{"compound": "monoclinic ZrO2", "space_group": "P21/c", "system": "lanthanum–scandium complex (LaZr–ScZr), charge -1, spin 1/2, about C1 symmetry, nucleus: Sc with 7 O at 2.03 to 2.66 Å, part of the defect, 2.04 Å from the atom with the most spin", "method": "DD-PBE0 on HSE06 geometries", "remark": "transition-metal guests' couplings missed their lab check; this charge is never the stable one", "scandium-45 isotropic hyperfine constant [MHz]": -10.9, "axial ⁴⁵Sc HFC parameter b (A_∥ = A_iso + 2b) [MHz]": 0.89}
{"compound": "4H-SiC", "system": "fluorine–scandium complex (FC–ScSi), 4H polytype, charge +1, spin 1/2, on the hexagonal site of C and the quasi-cubic site of Si, about Cs symmetry, nucleus: Sc with 4 C at 2.08 to 2.94 Å and 1 F at 2.12 Å, part of the defect, 3.0 Å from the atom with the most spin", "method": "DFT-HSE06", "remark": "transition-metal guests' couplings missed their lab check", "scandium-45 isotropic hyperfine constant [MHz]": 62.9, "axial ⁴⁵Sc HFC parameter b (A_∥ = A_iso + 2b) [MHz]": 11.6}
{"compound": "MgO", "system": "gallium–scandium complex (GaMg–ScMg), charge +1, spin 1/2, about C2v symmetry, nucleus: Sc with 6 O at 2.09 to 2.12 Å, part of the defect, 3.07 Å from the atom with the most spin", "method": "DFT-HSE06", "remark": "transition-metal guests' couplings missed their lab check; this charge is never the stable one", "scandium-45 isotropic hyperfine constant [MHz]": 5.08, "axial ⁴⁵Sc HFC parameter b (A_∥ = A_iso + 2b) [MHz]": 0.57}
{"compound": "o-HfO2", "space_group": "Pca21", "system": "substitutional scandium on the hafnium site (ScHf), charge 0, spin 1/2, about C1 symmetry, nucleus: Sc with 7 O at 2.11 to 2.31 Å, part of the defect, 2.16 Å from the atom with the most spin", "method": "DFT-HSE06", "remark": "transition-metal guests' couplings missed their lab check; a lower, rearranged state exists; the electron may be partly the host's own", "scandium-45 isotropic hyperfine constant [MHz]": -14.6, "axial ⁴⁵Sc HFC parameter b (A_∥ = A_iso + 2b) [MHz]": -0.31}